Simulation summary

With HSE06 on r2SCAN geometries, we obtain for an O atom (bonded to 2 In, 1 Ga and 1 Zn; 3.54 Å from the defect) at an O vacancy (charge 0; the missing O was bonded to 3 In and 1 Zn; nearest metals In at 1.3 Å, In at 2.1 Å, Zn at 2.2 Å, In at 2.9 Å and Ga at 3.0 Å) in amorphous form of InGaZnO4 (remark: such values missed their lab check; a learned potential made the glass) a ¹⁷O quadrupolar coupling constant C_Q of 1.70 MHz.